First-principles data

DFT-r2SCAN run on Ba3Sr4O7 [Immm, #71] finished: formation energy = -2.8 eV/atom
DFT-r2SCAN run on BaPb2IF5 [P4/nmm, #129] finished: formation energy = -2.8 eV/atom
DFT-r2SCAN run on Zn2VIO7 [Pc, #7] finished: formation energy = -1.5 eV/atom
r2SCAN+rVV10 run on GeOSe [P21/c, #14] finished: formation energy = -1.0 eV/atom